- MoCo in R-3m: DFT-r2SCAN cell volume per atom 13.0 Å^3/atom